First-principles data

Compound & Symmetry & System & Method & Ionization energy [eV] \\
\hline
MgCuAs(11$\bar{2}$0) & P3m1, trigonal & film 8.2 angstroms in thickness & HSE06 & 4.32 \\
SmSeO$_{3}$Cl(010) & Pnma, orthorhombic & film 3.6 angstroms in thickness & HISS & 8.35 \\